Simulation summary

We ran r²SCAN on GaLi$_{7}$ (P-1, #2) and found that its electronic DOS in a window of about ±0.2 eV centered on the Fermi energy is 0.347 states/eV per atom.